We ran r2SCAN on a pair made of a B substitutional on Al and a S substitutional on N (B<sub>Al</sub>–S<sub>N</sub>) in wurtzite AlN (charge -1, atom: S with 3 Al at 2.17 to 2.20 Å and 1 B at 2.72 Å, part of the defect) and found that its net Bader charge on S in the ground state is -1.62 e. We ran G0W0@ωB97X-D3(BJ)//ωB97X-D3(BJ) on gaseous ZnH (name: zinc monohydride) (remark: not checked against measurements) and found that its BE of occupied level 1 (levels counted from the highest, degeneracies grouped) is 7.8 eV, its BE of occupied level 2 (levels counted from the highest, degeneracies grouped) is 11.2 eV, its BE of occupied level 3 (levels counted from the highest, degeneracies grouped) is 12.2 eV and its BE of occupied level 4 (levels counted from the highest, degeneracies grouped) is 17.3 eV. We ran r2SCAN molecular dynamics on one impact of a neutral 25 eV Kr atom on pristine TiN(100) (incident along the normal, aimed at a point 0.1 Å from the highest Ti atom, on a line that passes 0.10 Å from Ti 0.2 Å below the top and 0.10 Å from N 2.2 Å below the top, slab at 0 K) (remark: not checked against measurements; one trajectory, not a mean) and found that its kinetic energy of the scattered Kr is 5.89 eV, its fraction of incident energy retained by the reflected Kr is 23.6 %, its θ<sub>out</sub> of reflected Kr w.r.t. the surface normal is 5 degrees and its deflection angle of the reflected Kr from its incoming direction is 175 degrees. When interstitial Si in diamond cubic Si (Fd-3m) (net spin 0 μB at charge 0 and 1 μB at charge -1) is calculated with HISS (remark: such barriers missed their lab check, and real ones can be far lower), the classical barrier to electron trapping by the defect in charge state 0, from configuration-coordinate curves is 0.00 eV and the ΔE<sub>b</sub> for e⁻ capture (Marcus), initial charge state 0 is 0.00 eV. When the reaction Ir(C2H4)2(acac)* → Ir(CH3C(O)CC(CH3)O)(C2H4)2* + H* on Ir(211) precovered with 2.2 B per nm² (1.82 nm² cell, acac: acetylacetonate) is calculated with r2SCAN+rVV10//rev-vdW-DF2 (remark: the same calculation in rev-vdW-DF2 missed its lab check on clean surfaces' barriers; it may split as it lands), the reaction barrier measured from the adsorbed reactant is 0.56 eV. We ran r2SCAN-D4/SMD//B3LYP-D4 on Si-N bond breaking by aqueous NH<sub>4</sub>⁺/HF<sub>2</sub>⁻ etchant in the Si nitride model cluster Si(NH<sub>2</sub>)<sub>2</sub>F-NHSiH<sub>3</sub> (explicit solvation by 3 extra waters, 1 molar etchant in preassociated form, associative channel) (remark: this method missed its lab check; in ωB97M-V/SMD it lies below a neighboring minimum, so is no barrier from that side) and found that its Gibbs free energy of the first transition state (Si-F bond formation) relative to the separated reactants at 25 °C is 18.4 kJ mol⁻¹. When SiH3 adsorbed on Si-terminated MnP-type RhSi(011) (axes b < a < c) precovered with 10.1 F per nm² (1.58 nm² cell) is calculated with rev-vdW-DF2 (remark: the surface itself rearranges; the layer rearranges into a lower form than its reference; the layer has a lower arrangement that the search missed; may include a further rebuilding of the surface), the q<sub>Bader</sub>(ads) is 0.43 e, the adsorption-induced work function shift Δφ is -0.09 eV and the wavenumber of the stiffest harmonic adsorbate mode is 2171 1/cm. When Bi on Al's site in Ta2AlC (P63/mmc) is calculated with RPBE on r2SCAN geometries (remark: not checked against measurements; may not be converged with the cell's size), the defect formation energy of dissolved Bi, chemical potentials fixed by bulk Bi and bulk Al is 2.13 eV. We ran PBEsol on r2SCAN geometries on vacancy-mediated Ge diffusion in Ta<sub>2</sub>C (P-3m1, no. 164) (replacing tantalum, with a tantalum-site vacancy as its partner) (remark: not checked against measurements) and found that its solute–vacancy binding energy (positive = attractive) is 1.39 eV. We ran optB88-vdW//rev-vdW-DF2 on the SiH<sub>3</sub>CH<sub>3</sub>* → SiH<sub>2</sub>CH<sub>3</sub>* + H* reaction on dmap-precovered (1.9 dmap/nm²) NiSi(111) with Ni/Si termination (1.54 nm² cell, dmap: 1-dimethylamino-2-propoxide) (remark: the same calculation in rev-vdW-DF2 missed its lab check on clean surfaces' barriers; the layer has a lower arrangement that the search missed; the saddle has no imaginary mode on a rigid slab; the barrier may be too low, as DFT didn't follow the whole path; the clean surface's cell may differ in width) and found that its change in transition-state energy from the clean surface, with both energies relative to the gas is -0.24 eV. When migration of the Ir interstitial in Ni<sub>2</sub>Si (Pnma, no. 62) (lattice constants ordered as b < a < c) is calculated with RPBE on r2SCAN geometries (remark: not checked against measurements; the whole cell distorts, so it may depend on the cell's size), the energy barrier for migration parallel to [010] is 1.61 eV, the migration energy for three-dimensional diffusion is 1.68 eV and the solution energy at the highest saddle point, relative to bulk Ir is 4.25 eV. When the gas-phase ligand exchange Pt(CH3)3Cp + Zn(C2H5)2 → Pt(C2H5)(CH3)2Cp + Zn(C2H5)(CH3) is calculated with PBE0-D3(BJ)//ωB97X-D3(BJ) (remark: not checked against measurements; DFT didn't confirm the whole path; part of the path wasn't followed, so the barrier may be higher), the enthalpy of the singlet transition state for step 2 of 2 relative to the separated reactants at 298 K is 95.3 kJ mol⁻¹. When C<sub>2</sub>H<sub>6</sub> on Rh(100) is calculated with rev-vdW-DF2 (remark: this method missed its lab check on binding energies), the ΔG<sub>ads</sub> (harmonic approximation, 200 °C, 10 Pa) is 0.65 eV, the ΔG<sub>ads</sub> (harmonic approximation, 300 °C, 10 Pa) is 0.84 eV and the ΔG<sub>ads</sub> (harmonic approximation, 400 °C, 10 Pa) is 1.03 eV. When the gas-phase silylation reaction Co(CH<sub>2</sub>CHCH<sub>2</sub>)(CO)<sub>3</sub> + SiHCl<sub>3</sub> → Co(SiCl<sub>3</sub>)(CO)<sub>3</sub> + CH<sub>3</sub>CHCH<sub>2</sub> is calculated with PW6B95-D3(BJ)//ωB97X-D3(BJ) (remark: not checked against measurements; an atom bridges the metal and another atom in the product), the ΔH<sub>rxn</sub> at 298 K is 10.5 kJ mol⁻¹. When Li on Zn's site next to Mg on Zn's site in InGaZnO4 (P2/m) (Ga and Zn ordered in rows, charge 0, spin 1/2, about C1 symmetry, nucleus: Ga with 4 O at 1.84 to 1.88 Å, 2.65 Å from the atom with the most spin) is calculated with r2SCAN on HSE06 geometries, the e²qQ/h for ⁶⁹Ga is 11.0 MHz and the integrated spin magnetization in the atom's Voronoi volume is -0.005 electrons. We ran LDA on polar orthorhombic (Pca21) HfO2 with Sc on 9.38% of the cation sites and V on 9.38% of the cation sites (stress-free, one quasi-random Hf26Sc3V3O64 cell, single domain, axis 1 the long one and 3 along the polarization as counted from fluorite) (remark: not checked against measurements; uncertain, as one strain is very soft) and found that its piezoelectric coefficient d<sub>31</sub> is -3.9 pm/V, its piezoelectric coefficient d<sub>32</sub> is -1.8 pm/V, its piezoelectric coefficient d<sub>15</sub> is -29.8 pm/V and its piezoelectric coefficient d<sub>24</sub> is 1.4 pm/V. When an In atom (bonded to 6 O; to 5 O without the defect; 3.92 Å from the defect) at an O vacancy holding one H (charge +1; as H on metal; the missing O was bonded to 4 In; nearest metals In at 2.1 Å, In at 2.2 Å, In at 2.3 Å, In at 2.8 Å and In at 3.8 Å) in amorphous In-Ga-Zn-O (In:Ga:Zn = 4:1:1) is calculated with HSE06 on r2SCAN geometries (remark: such values missed their lab check, which had only other elements; a learned potential made the glass), the quadrupole coupling constant C_Q of ¹¹⁵In is 224 MHz. We ran r2SCAN on a pair made of a Ta substitutional on Hf and an O monovacancy (Ta<sub>Hf</sub>–V<sub>O</sub>) in ordered Hf<sub>0.5</sub>Zr<sub>0.5</sub>O<sub>2</sub> (Pc, no. 7) (polar orthorhombic phase, alternating Hf/Zr (001) layers, charge state +1, O site coordinated by 2 Hf (2.13–2.25 Å) and 2 Zr (2.13–2.26 Å)) (remark: such values missed their lab check, which had only other elements) and found that its Zr 3d binding energy shift relative to defect-free bulk in the initial-state approximation (single atom 2.6 Å from the defect centre) is 0.02 eV and its Zr 3d binding energy shift relative to defect-free bulk in the initial-state approximation (single atom 2.7 Å from the defect centre) is -0.10 eV. We ran r2SCAN+rVV10 on In(acac)3 adsorbed on hydroxylated bixbyite In2O3(111), with 3.4 bridging OH per nm² (coverage 0.56 per nm², intact) (remark: not checked against measurements; partly dissociated, with a bond stretched by over 18%; a bond of the surface opens) and found that its binding energy to the surface (negative if bound) is -2.46 eV. We ran HSE06 ΔSCF on r2SCAN+rVV10 geometries on a surface Hf atom (bonded to 7 O, and to Cl of the adsorbate; 3.8 Å below the adsorbate-free surface's top heavy atom) beside intact adsorbed BCl3 on F-terminated amorphous HfO<sub>2</sub> (6.7 F nm⁻²) (coverage 0.84 × 10¹⁴ cm⁻²) (remark: its lab check passed, but had no case like this; one small patch, and a learned potential made the glass; the surface is metastable, as it has a lower form; less sure for a transition metal in a compound) and found that its Hf 4f7/2 CLS relative to the substrate component is 0.71 eV. We ran transition-state theory on RPBE with r2SCAN+rVV10's prefactor on one Sb adatom at the A step of Os(0001), the step with a square microfacet (remark: the same calculation in r2SCAN+rVV10 missed its lab check on barriers) and found that its per-path rate constant for interlayer hopping down the step at 25 °C is 9.5e+09 s⁻¹ and its per-path rate constant for interlayer hopping down the step at 100 °C is 2.7e+10 s⁻¹. When an Au substitutional on Al (Au<sub>Al</sub>) in corundum (Al<sub>2</sub>O<sub>3</sub>) (charge +1, spin 1/2, about C1 symmetry, nucleus: Al with 6 O at 1.82 to 2.02 Å, 2.86 Å from the atom with the most spin) is calculated with HSE06 (remark: the isotropic part lacks core polarization), the ²⁷Al isotropic hyperfine coupling constant is -6.52 MHz and the ²⁷Al anisotropic hyperfine constant b (A∥ = a + 2b) is 0.46 MHz. When the etch step (*CH2)Si(CH3)3 + HCl(g) → *CH3 + SiCl(CH3)3(g) (HCl breaking the last Si-C back bond) on α-cristobalite SiO<sub>2</sub> cut along the (101) plane and hydroxylated to 4.9 Q³ Si–OH groups per nm² (in-plane cell area of 1.63 nm²) is calculated with r2SCAN+rVV10 (remark: this method missed its lab check on barriers), the activation energy from the adsorbed state is 0.93 eV, the transition state energy E<sub>TS</sub> referenced to the free reactants is 0.61 eV, the E(TS) − E(adsorbed products) is 2.12 eV and the max(E<sub>later</sub> − E<sub>earlier</sub>) over all pairs of states on the reaction pathway, desorption included is 0.93 eV. We ran r2SCAN on a Zn atom (with a share of the trapped electrons; neighbours O at 1.93, 1.95 and 1.98 Å; nearest metal Ga at 2.47 Å; 1.49 Å from the defect) at an O vacancy (charge 0; the missing O was bonded to 2 Ga and 1 Zn; nearest metals Zn at 1.5 Å, Ga at 1.8 Å, Ga at 2.1 Å, Zn at 3.1 Å and Zn at 3.3 Å) in amorphous In-Ga-Zn-O (In:Ga:Zn = 1:1:2) (remark: a learned potential made the glass; includes a lasting rearrangement of the glass) and found that its change in atomic-sphere s occupancy Δn<sub>s</sub> (same atom, with the defect minus without) is 0.07.